{"compound": "hafnium zirconium oxide HfZrO4", "space_group": "Pc", "system": "N–Sc complex (N_O–Sc_Hf), polar orthorhombic phase, Hf and Zr in alternate (001) planes, charge +1, spin 1/2, on the O site with 2 Hf and 1 Zr at a mean 2.11 Å, about C1 symmetry, nucleus: Zr with 7 O at 2.04 to 2.44 Å, 3.25 Å from the atom with the most spin", "method": "DD-PBE0 on HSE06 geometries", "remark": "the isotropic part lacks core polarization", "anisotropic component (A∥ − A_iso)/2 of the ⁹¹Zr hyperfine tensor [MHz]": -2.14}
{"compound": "baddeleyite (O2Zr)", "system": "Cl–Ga complex (Cl_O–Ga_Zr), charge -1, spin 1/2, on the O site with 3 Zr at a mean 2.09 Å, about C1 symmetry, nucleus: Zr with 7 O at 2.07 to 2.27 Å, 3.18 Å from the atom with the most spin", "method": "DD-PBE0 on HSE06 geometries", "remark": "hardly checked against measurements for such a metal; this charge is never the stable one; the orbital term is left out, and may be large; the isotropic part lacks core polarization", "anisotropic component (A∥ − A_iso)/2 of the ⁹¹Zr hyperfine tensor [MHz]": -6.94}